crystal & case & theory & remark & O 1s XPS peak position on a binding-energy scale zeroed at the adsorbate-free surface's vacuum level and calibrated with one measured line [eV] & ΔE_B(O 1s) relative to the substrate line [eV] \\
\hline
(101) face of alpha-cristobalite SiO2 carrying 4.9 hydroxyls per square nanometre as single silanols & surface O atom (bonded to Si, and to Si of the adsorbate; 0.3 Å below the adsorbate-free surface's top heavy atom) beside the adsorbed product of the step O-Si(nPr)Cl2* + H → O-Si(nPr)Cl* + HCl (earlier: Si(nPr)Cl3 binds at O-H and loses Cl as HCl), θ = 0.61 nm⁻² & PBEsol ΔSCF on r2SCAN+rVV10 geometries & its lab check passed, but had no case like this; the product may have lower forms & 537.82 & -0.12 \\